| formula | space group | method | result |
|---|---|---|---|
| MnFe2F6 | P42/mnm | r2SCAN+U | electrons per atom (filled shells, Mn 3d) 5.1; band centre from the valence band top (filled shells, Mn 3d) -2.60 eV; electrons per atom (filled shells, Fe 3d) 6.1; band centre from the valence band top (filled shells, Fe 3d) -3.29 eV; electrons per atom (filled shells, F 2p) 5.7; band centre from the valence band top (filled shells, F 2p) -5.43 eV |
| Pd₂Au₂In | C2/m, no. 12 | r2SCAN | electrons per atom (filled shells, Pd 4d) 9.4; band centre from the Fermi level (filled shells, Pd 4d) -2.55 eV; electrons per atom (filled shells, Au 5d) 9.7; band centre from the Fermi level (filled shells, Au 5d) -4.63 eV; electrons per atom (filled shells, In 5s) 1.2; band centre from the Fermi level (filled shells, In 5s) -6.59 eV |
| Sr₂Zn₃GaGe₄ | P4̄m2, no. 115 | r2SCAN | electrons per atom (filled shells, Ge 4s) 1.6; band centre from the Fermi level (filled shells, Ge 4s) -8.64 eV; electrons per atom (filled shells, Ge 4p) 3.6; band centre from the Fermi level (filled shells, Ge 4p) -3.05 eV |
| C₁₃H₁₇NO₃S₃ | P1̄, no. 2 | r2SCAN+rVV10 | electrons per atom (filled shells, N 2p) 3.8; band centre from the valence band top (filled shells, N 2p) -5.62 eV; electrons per atom (filled shells, S 3p) 3.2; band centre from the valence band top (filled shells, S 3p) -3.72 eV |
| C₅H₉N₅S | P2₁/c, no. 14 | r2SCAN+rVV10 | electrons per atom (filled shells, C 2p) 2.4; band centre from the valence band top (filled shells, C 2p) -5.81 eV; electrons per atom (filled shells, H 1s) 0.5; band centre from the valence band top (filled shells, H 1s) -6.74 eV; electrons per atom (filled shells, N 2p) 3.9; band centre from the valence band top (filled shells, N 2p) -4.77 eV |
| NaBiSnS₃ | P2₁/m, no. 11 | r2SCAN+rVV10 | electrons per atom (filled shells, Bi 6s) 2.0; band centre from the valence band top (filled shells, Bi 6s) -9.89 eV; electrons per atom (filled shells, Bi 6p) 2.2; electrons per atom (filled shells, Sn 5s) 1.8; band centre from the valence band top (filled shells, Sn 5s) -5.38 eV; electrons per atom (filled shells, Sn 5p) 1.8 |
| Dy₃Ga₅ | Pnma, no. 62 | r2SCAN | electrons per atom (filled shells, Dy 5d) 2.2; band centre from the Fermi level (filled shells, Dy 5d) -2.00 eV; electrons per atom (filled shells, Ga 4s) 1.1; band centre from the Fermi level (filled shells, Ga 4s) -6.18 eV; electrons per atom (filled shells, Ga 4p) 2.1; band centre from the Fermi level (filled shells, Ga 4p) -2.63 eV |
| Cu₂ZnAlSe₄ | I4̄2m, no. 121 | r2SCAN | electrons per atom (filled shells, Cu 3d) 9.7; band centre from the Fermi level (filled shells, Cu 3d) -1.96 eV; electrons per atom (filled shells, Zn 3d) 10; band centre from the Fermi level (filled shells, Zn 3d) -6.90 eV; electrons per atom (filled shells, Al 3p) 1.7; electrons per atom (filled shells, Se 4p) 4.8 |
| Ca[B(OH)4]2 | P-1 | r2SCAN+rVV10 | electrons per atom (filled shells, H 1s) 0.4; band centre from the valence band top (filled shells, H 1s) -6.57 eV; electrons per atom (filled shells, B 2p) 1.1; band centre from the valence band top (filled shells, B 2p) -5.87 eV; electrons per atom (filled shells, O 2p) 5.0; band centre from the valence band top (filled shells, O 2p) -3.49 eV |
| NaNpO₂(CO₃) | Pmn2₁, no. 31 | r2SCAN+U | electrons per atom (filled shells, Np 6d) 1.5; band centre from the valence band top (filled shells, Np 6d) -4.29 eV; electrons per atom (filled shells, Np 5f) 3.9; band centre from the valence band top (filled shells, Np 5f) -1.19 eV; electrons per atom (filled shells, C 2p) 1.4; band centre from the valence band top (filled shells, C 2p) -7.27 eV |
| Y₂Au₃Si | Pmm2, no. 25 | r2SCAN | electrons per atom (filled shells, Y 4d) 2.1; band centre from the Fermi level (filled shells, Y 4d) -2.95 eV; electrons per atom (filled shells, Au 5d) 9.6; band centre from the Fermi level (filled shells, Au 5d) -5.19 eV; electrons per atom (filled shells, Si 3p) 3.2; band centre from the Fermi level (filled shells, Si 3p) -3.26 eV |
| La₃Zn₃Ga₈ | C2/m, no. 12 | r2SCAN | electrons per atom (filled shells, Ga 4s) 1.1; band centre from the Fermi level (filled shells, Ga 4s) -6.26 eV; electrons per atom (filled shells, Ga 4p) 2.2; band centre from the Fermi level (filled shells, Ga 4p) -3.02 eV |